Calculated properties

PH* dissociation to H* and P* on the Al/Ir-terminated IrAl(110) surface was studied in harmonic transition-state theory on r²SCAN+rVV10//rev-vdW-DF2 (remark: the same calculation in rev-vdW-DF2 missed its lab check on barriers; the saddle is mainly another motion than the bond's breaking), where its 200 °C forward rate constant, log10(k/s⁻¹) equals 7.7, its 300 °C forward rate constant, log10(k/s⁻¹) equals 8.7, its 400 °C forward rate constant, log10(k/s⁻¹) equals 9.4 and its log10 of the reverse rate constant in s⁻¹ at 300 °C, per site at unit coverages equals 2.5. Within harmonic transition-state theory on optB88-vdW//rev-vdW-DF2, the reaction HCOOH* → HCOO* + H* on Cu(111) (remark: the same calculation in rev-vdW-DF2 missed its lab check on barriers) is found to have a 200 °C forward rate constant, log10(k/s⁻¹) of 8.0, a 300 °C forward rate constant, log10(k/s⁻¹) of 8.9, a 400 °C forward rate constant, log10(k/s⁻¹) of 9.5, a log10 of the reverse rate constant in s⁻¹ at 300 °C, per site at unit coverages of 5.5 and a log10 of the reaction probability per gas-surface collision at 300 °C of -3.3. Within harmonic transition-state theory on optB88-vdW//rev-vdW-DF2, the splitting of surface-bound SiClF into surface-bound SiF and one chlorine adatom on the silicon/titanium-terminated (131) face of C54 TiSi₂ (a-axis shortest, c-axis longest) (remark: the same calculation in rev-vdW-DF2 missed its lab check on barriers; no saddle was found on the path) is found to have a 200 °C forward rate constant, log10(k/s⁻¹) of 13.0, a 300 °C forward rate constant, log10(k/s⁻¹) of 13.1, a 400 °C forward rate constant, log10(k/s⁻¹) of 13.1 and a log10 of the reverse rate constant in s⁻¹ at 300 °C, per site at unit coverages of 8.3. Within harmonic transition-state theory on RPBE//rev-vdW-DF2, the reaction Ir(hfac)(CO)* → Ir(hfac)* + CO* on Ir(211) (hfac: hexafluoroacetylacetonate) is found to have a 200 °C forward rate constant, log10(k/s⁻¹) of 13.0, a 300 °C forward rate constant, log10(k/s⁻¹) of 13.1, a 400 °C forward rate constant, log10(k/s⁻¹) of 13.1 and a log10 of the reverse rate constant in s⁻¹ at 300 °C, per site at unit coverages of 6.6.